With LAK with a full core hole on r²SCAN geometries, we obtain for an O atom (neighbours Ga at 1.80 Å (which has 4 O), Zn at 1.87 Å (4 O), Zn at 1.97 Å (4 O)) in amorphous InGaZnO4 of low density (5.53 g/cm³) (defect-free, quenched sample 1, 1 eV broadening, energy scale calibrated to ZnO's measured peak) (remark: such values missed their lab check; a learned potential made the glass) an onset of the O K-edge absorption (where the cross-section reaches 0.25 Mb) of 532.08 eV, a centroid of the O K-edge absorption (over 528 to 548 eV) of 538.83 eV, a peak energy of the O K-edge absorption (1st of 2 peaks) of 535.7 eV and a peak energy of the O K-edge absorption (2nd of 2 peaks) of 542.2 eV.